Computed values

With HSE06 hybrid DFT, we obtain for Ba₂SrAg (space group P4mm, No. 99) a volume of 47.7 Å³/atom.

Calculations on BaPtSn₂Si (space group I4mm, No. 107) with HSE06 hybrid DFT yield a volume of 24.2 Å³/atom.